First-principles data

According to HSE06, a V_S center in Cs₃Pr₂PmS₆ (C2/m) (4i site at (0.23, 0, 0.69)) (remark: further charges may be stable; 4f levels left out) has a (2+/+) double donor level above the valence band of 2.18 eV and a (2+/+) double donor level below the conduction band of 0.83 eV.
At the r2SCAN with HSE06 band edges level, Ge vacancy in Sr3GeO5 (P4/ncc) (in the growth that favours it most) shows an E_f(q = -4, E_F = E_VBM) of 12.45 eV.
At the r2SCAN level, ZnTaO₃(010) surface (P-1) (outermost layer Ta, subsurface a half layer of O and Zn, from the bulk band edges) shows an E_vac − E_CBM of 4.6 eV.
At the r2SCAN level, an isolated Co solute atom in cubic perovskite SrNbO₃ (remark: it replaces Nb) shows a heat of solution ΔH_sol at the solubility limit of 1.87 eV, a change in volume on solute incorporation of -3.6 Å³ per solute atom and an impurity magnetic moment of 2.2 μB.
At the r2SCAN+rVV10 with HSE06 band edges level, a Se_Bi center in Bi₂Se₃ (C2/m) (most favourable growth environment for this defect, position 4i, (x, y, z) = (0.23, 0, 0.7)) shows a formation energy with the Fermi level at midgap of 1.09 eV.
According to r2SCAN, SrNb₆O₁₆(010) surface (Amm2) (outermost layer Nb₂O₂, subsurface O) has an outward displacement of the outermost Nb atoms relative to the slab centre of -0.03 Å.
According to r2SCAN with HSE06 band edges, a Fe_Be center in orthorhombic BeSiN₂ (Δμ at the growth limit of lowest defect ΔH_f) has a formation energy with the Fermi level at midgap of 2.03 eV.
At the r2SCAN+U on a learned potential's paths level, barium interstitial migration in melilite-type Ba₂CoGe₂O₇ (ion charge: 2, path: the easiest) shows an E_mig of 0.74 eV.
According to HSE06, an Ir_In center in ZnInGaO₄ (R3m) has a PL band width W(300 K) for hole capture by the 0 state of 0.54 eV.
According to DD-RSH-CAM, Li on C's site in 4H-SiC (P63mc) (site 2a at 0 0 0.19) (remark: further charges may be stable) has a (0/-) acceptor level above the valence band of 2.37 eV and a (0/-) acceptor level below the conduction band of 0.99 eV.
According to r2SCAN, cubic Laves phase LuAl₂(100) surface (Fd-3m) (outermost layer Lu, subsurface 2 Al) has an electron work function of 3.1 eV.
According to r2SCAN+rVV10, Ga₂Se₃(211) surface (I4₁md) (outermost layer a half layer of Ga, subsurface Se, Se (out of 3 Se) and Se and, on the other side, outermost layer 2 Se (out of 3 Se), subsurface Ga, a half layer of Ga and Se) has a surface energy averaged over both terminations of 0.43 J/m² and a half the trace of the mean surface stress tensor (tensile positive) of 0.1 N/m.
According to r2SCAN, TmPtSi(100) surface (Pnma) (outermost layer a half layer of Tm, subsurface Si, Pt, Pt, Si and 2 Tm) has an outward displacement of the outermost Tm atoms relative to the slab centre of -0.30 Å.
At the r2SCAN+U level, InTiVF₆(001) surface (C2/c) (outermost layer a half layer of In, subsurface 3 F) shows an empty surface state depth below E_C of 0.13 eV and a mean tensile surface stress (τ_11 + τ_22)/2 of 0.3 N/m.
At the r2SCAN+U level, K₂FeP₂O₇(101) surface (P-42₁m) (outermost layer a half layer of O, subsurface K, a half layer of O and PO, from the bulk band edges) shows an ionization potential of 4.9 eV.
At the r2SCAN level, C on O's site next to interstitial Li in β-Ga2O3 (C2/m) shows a metastable (2+/+) double donor level above the valence band of 0.87 eV, a metastable (+/0) donor level above the valence band of 2.74 eV and a metastable (0/-) acceptor level above the valence band of 2.11 eV.